Computed values

incorporated water (one molecule, as H2O or two hydroxyls) in amorphous In-Ga-Zn-O with [In]:[Ga]:[Zn] = 5:1:3, Fermi level at the conduction band minimum, against water vapour
functional: DFT-r2SCAN
remark: a learned potential made the glass; not checked against measurements, and a related check on crystals missed; without dispersion
standard deviation over sites beside voids of the formation energy (charge 0, as two hydroxyls): 0.35 eV
standard deviation over sites beside voids of the formation energy (charge 0, as a whole molecule): 0.27 eV

diamond-cubic germanium [Fd3̄m, #227], pair made of a H interstitial defect and a substitutional P impurity (Hᵢ–P_Ge), at the measured lattice, charge 0, C3v symmetry, local vibrational mode: the 4th highest of 4
functional: DFT-r2SCAN
remark: the structure may be metastable in r2SCAN
mode kinetic energy fraction on the defect P: 0.23
squared amplitude of the normalized mass-weighted eigenvector on a Ge atom 2.38 Å from the defect P, largest of 3 such values: 0.10
fraction of the mode's kinetic energy on a Ge atom 2.38 Å from the defect's P atom (2nd largest fraction among 3 such atoms): 0.10
mode KE fraction on one Ge at 2.38 Å from defect P (3rd highest of 3 values): 0.10
angle between ⟨111⟩ and the displacement of the defect P atom: 0 °

surface reaction MoI₄_ads + H_ads → MoI₃_ads + HI_ads on Si-terminated Mo₃Si(110)
functional: rev-vdW-DF2
remark: this method puts whole depositions too far uphill
ΔE_rxn (species adsorbed separately): 0.10 eV

YF₃(010), ligand transfer F* + Hhfac → hfac* + HF, which hands hfac to a top Y atom (originally bonded to 8 F), A = 1.66 nm² per surface cell
functional: transition-state theory on rev-vdW-DF2//r2SCAN+rVV10
remark: r2SCAN+rVV10 missed its lab check on barriers; the products lie above the transition state
log10 of the rate per vacant site in s⁻¹ for barrier crossing from the gas phase, 1 Torr and 150 °C: 2.2
log10 of the rate per vacant site in s⁻¹ for barrier crossing from the gas phase, 1 Torr and 250 °C: 1.7
log10 of the rate per vacant site in s⁻¹ for barrier crossing from the gas phase, 1 Torr and 350 °C: 1.4
log10 of the rate coefficient in s⁻¹ for crossing the activation barrier from the adsorbed state, 150 °C: 6.1
log10 of the rate coefficient in s⁻¹ for crossing the activation barrier from the adsorbed state, 250 °C: 7.5
log10 of the rate coefficient in s⁻¹ for crossing the activation barrier from the adsorbed state, 350 °C: 8.5